Within LAK on r2SCAN geometries, an O atom (bonded to 2 Ga and 1 Zn; 3.02 Å from the defect) at an O vacancy holding one H (charge +1; as H on metal; the missing O was bonded to 2 Ga and 1 Zn; nearest metals Ga at 1.8 Å, Zn at 2.1 Å, Ga at 2.8 Å, Zn at 2.9 Å and Ga at 3.2 Å) in amorphous GaZnO_x (Ga/Zn = 1/1) (remark: such values missed their lab check; a learned potential made the glass) is found to have a ¹⁷O C_Q of 5.47 MHz.